Calculated properties

Task: estimate the PBEsol result for the band of the O-H stretch of hydrogen-bonded OH bonded to Hf (one mode per cell) at the reacting site before the step O-Hf(C5H5)(NMe2)(OH)* + H2O → O-Hf(C5H5)(OH)2* + HNMe2 (earlier: HfCp(NMe2)3 binds at O-H and loses NMe2 as HNMe2, then H2O replaces the grafted group's NMe2 with OH, releasing HNMe2) on Q³ α-cristobalite SiO2(101) surface (4.9 SiOH nm⁻²) (1.6 nm² cell) (remark: not checked against measurements).
Answer: infrared intensity I⊥ (per cell, field perpendicular to the surface plane) 96 km/mol